Computed values

Compound; System; Functional; Remark; Result
a bilayer of ZrSSe (Se-Zr-S from the bottom) on SnS2 midway between AbC AbC and AbC BcA stacking; sites lettered from the bottom, anions in capitals, strained to a common lattice; optB86b-vdW; not checked against measurements; electrostatic potential offset between vacuum plateaus (top minus bottom) 48.4 mV
SnSSe (Se-Sn-S from the bottom) on SnS2 bilayer midway between AbC AcB and AbC BaC stacking; sites lettered from the bottom, anions in capitals, strained to a common lattice; optB86b-vdW; not checked against measurements; electrostatic potential offset between vacuum plateaus (top minus bottom) -256.9 mV
a bilayer of SnSSe (Se-Sn-S from the bottom) on PtSe2 in AbC AbC stacking; sites lettered from the bottom, anions in capitals, strained to a common lattice; HSE06-D3(BJ) on r²SCAN+rVV10 geometries; not checked against measurements; electrostatic potential offset between vacuum plateaus (top minus bottom) -181.9 mV
bilayer of GaSe-type In2SSe (S-In-In-Se from the bottom) in AbbA BaaB stacking; sites lettered from the bottom, anions in capitals; r²SCAN+rVV10; not checked against measurements; "electrostatic potential offset between vacuum plateaus (top minus bottom) 304.3 mV; transferred electron density Δn (bottom layer → top layer) 1.05 ×10¹² cm⁻²"
a bilayer of GaSe-type GaInSe2 (Se-Ga-In-Se from the bottom) on SnSe2 midway between AbC AbbA and AbC BccB stacking; sites lettered from the bottom, anions in capitals, strained to a common lattice; HSE06-D3(BJ) on r²SCAN+rVV10 geometries; not checked against measurements; electrostatic potential offset between vacuum plateaus (top minus bottom) -235.1 mV
bilayer of GaSe-type Ga2SSe (S-Ga-Ga-Se from the bottom) on GaS in AbbA AccA stacking; sites lettered from the bottom, anions in capitals, strained to a common lattice; rev-vdW-DF2; not checked against measurements; electrostatic potential offset between vacuum plateaus (top minus bottom) 249.4 mV
an antiparallel bilayer of GaSe-type InS on ZrSe2 in AbC CbbC stacking; sites lettered from the bottom, anions in capitals, strained to a common lattice; optB86b-vdW; not checked against measurements; electrostatic potential offset between vacuum plateaus (top minus bottom) 89.3 mV
a bilayer of HfSSe (S-Hf-Se from the bottom) on HfSe2 midway between AbC AbC and AbC BcA stacking; sites lettered from the bottom, anions in capitals, strained to a common lattice; rev-vdW-DF2; not checked against measurements; electrostatic potential offset between vacuum plateaus (top minus bottom) -36.4 mV
monolayer HfSSe on monolayer ZrS2, S-Hf-Se from the bottom, in AbC AbC stacking; sites lettered from the bottom, anions in capitals, strained to a common lattice; HSE06-D3(BJ) on r²SCAN+rVV10 geometries; not checked against measurements; electrostatic potential offset between vacuum plateaus (top minus bottom) -21.7 mV
bilayer of GaSe-type Ga2SeTe (Te-Ga-Ga-Se from the bottom) on SnSe2 in AbC BaaB stacking; sites lettered from the bottom, anions in capitals, strained to a common lattice; rev-vdW-DF2; "not checked against measurements; rough, as the gap is nearly or fully closed"; "electrostatic potential offset between vacuum plateaus (top minus bottom) 81.9 mV; interlayer shear mode frequency in the rigid-layer approximation 13.3 cm⁻¹; interlayer breathing mode frequency in the rigid-layer approximation 24.0 cm⁻¹"
PtSSe(S-Pt-Se)/GaS in AbbA AcB stacking, PtSSe on top and its atoms listed from the bottom; sites lettered from the bottom, anions in capitals, strained to a common lattice; rev-vdW-DF2; not checked against measurements; electrostatic potential offset between vacuum plateaus (top minus bottom) 623.9 mV
R-type H-WTe2 homobilayer with AbA BcB registry; sites lettered from the bottom, anions in capitals; r²SCAN+rVV10; not checked against measurements; "electrostatic potential offset between vacuum plateaus (top minus bottom) -50.2 mV; E_VB(K) − E_(VB−1)(K) 61 meV; ⟨φ⟩_top − ⟨φ⟩_bottom (layer averages of the electrostatic potential at the atoms) -48.5 mV; transferred electron density Δn (bottom layer → top layer) 1.41 ×10¹² cm⁻²"